Simulation summary

r2SCAN+rVV10//rev-vdW-DF2 predicts that the reaction N2H4* → NH2NH* + H* on Rh(100) (remark: not checked against measurements) has a surface reaction energy ΔE, each adsorbate in its own cell of -0.50 eV. r2SCAN meta-GGA gives Al3Ta (space group I4/mmm, #139) (TiAl3-type (D022) structure, pulled in tension along [100] under a constant hydrostatic tension of 2 GPa, other stresses allowed to relax, stress and strain zeroed at the hydrostatic state) an enthalpy per atom at 1% tensile strain relative to zero strain of 1.1 meV per atom, an enthalpy per atom at 2.5% tensile strain relative to zero strain of 6.7 meV per atom, an enthalpy per atom at 5% tensile strain relative to zero strain of 26.0 meV per atom, an enthalpy per atom at 7.5% tensile strain relative to zero strain of 56.9 meV per atom, an enthalpy per atom at 10% tensile strain relative to zero strain of 97.2 meV per atom and an enthalpy per atom at 12.5% tensile strain relative to zero strain of 144.9 meV per atom. r2SCAN meta-GGA gives hcp Ru (21-31) twin boundary, Mg segregant (one segregated atom for every 0.93 nm² of boundary) (remark: this method missed its lab check) a ΔE_seg for the most stable segregation site, bulk Ru substitutional reference (negative = attractive) of -0.85 eV. r2SCAN+rVV10 predicts that the etch step (*Si)3Si(OH) + HF(g) + H2O(g) → (*Si)3SiF + H2O(g) + H2O(g) (HF replacing OH, with H2O as the proton's relay) on OH-terminated Si(111) (one OH per top-layer Si) (cell area 1.15 nm²) has a ZPE correction to E_a (adsorbed state → TS) of 0.02 eV, a transition-state ZPVE relative to that of the separated reactants of 0.20 eV, a zero-point energy correction to the co-adsorption energy of the two reactant molecules of 0.18 eV and a zero-point contribution to ΔE_rxn from separated reactants to separated products of 0.02 eV. r2SCAN+rVV10 gives the reaction O-Fe(iPr-amd)* + H2O → O-Fe(OH)* + HiPr-amd (co-reactant's ligand exchange; following O-H* + Fe(iPr-amd)2 → O-Fe(iPr-amd)* + HiPr-amd; the grafted Fe is bonded to one O and one OH of the surface; iPr-amd = N,N'-diisopropylacetamidinato) on α-cristobalite SiO2(101) terminated by 4.9 non-geminal single silanol groups per nm² (1.63 nm² supercell) a zero-point vibrational energy (ZPVE) correction to the barrier height, measured from the adsorbed state of -0.07 eV, a change in the transition-state energy on including ZPE, versus separated reactants of 0.04 eV, a ZPE correction to the adsorption energy of the unreacted adsorbed state of 0.12 eV and a zero-point vibrational energy (ZPVE) correction to the reaction energy between separated reactants and separated products of 0.10 eV. rev-vdW-DF2 gives the band of the symmetric C-H stretch of CH3 bonded to Si (3 modes per cell) at the reacting site after the step O-H* + SiMe3(NMe2) → O-SiMe3* + HNMe2 on hydroxylated bixbyite-type Y2O3(111) (3.1 bridging OH nm⁻²) (1.9 nm² surface cell) (remark: the product may have lower forms) a mean internuclear distance r of the bonds taking part in the stretch of 1.106 Å. r2SCAN meta-GGA predicts that near-interface N_O plus H in an a-Al2O3/a-InGa3Zn2O8 stack (0.2 Å into the a-InGa3Zn2O8 from interface 1) (remark: one site in one model; the passivant doesn't stay bonded at the defect; its depth differs with its charge; not checked against measurements) has a detachment energy of hydrogen as a free atom, with the charge state staying at +1 of 3.83 eV. r2SCAN+rVV10 gives a ferroelectric Pca2_1 Hf0.5Zr0.5O2(001) film sandwiched between Ti-terminated TiN(111) electrodes under short-circuit conditions (8 cation planes thick, ordered alloy, rock-salt TiN strained to fit the film, abrupt single-domain model, polarization counted from cubic fluorite, polarized from bottom to top, with one added H atom between cation planes 3 and 4 from the bottom, one per 79 Å², neutral cell, planes counted from the interface that the polarization points away from) (remark: not checked against measurements; the film became distorted at an interface) an avg. cation Bader charge, cation plane no. 1 of 2.15 e, an avg. cation Bader charge, cation plane no. 2 of 2.66 e, an avg. cation Bader charge, cation plane no. 3 of 2.67 e, an avg. cation Bader charge, cation plane no. 4 of 2.67 e, an avg. cation Bader charge, cation plane no. 5 of 2.67 e and an avg. cation Bader charge, cation plane no. 6 of 2.62 e.